DFT results

Na2LaSbTe3S (Pm) was studied in r2SCAN+D3(BJ)-ATM (remark: doubtful: the cell and its end members may not have kept one structure), where its E_mix (ref. Na2LaSbTe4 and Na2LaSbS4, both P2/m) equals -3.324 meV/atom.